DFT results

We ran GAM on NiAs-type IrSn and found that its lowest optical phonon frequency at Γ (imaginary shown as negative) is 101.1 cm-1.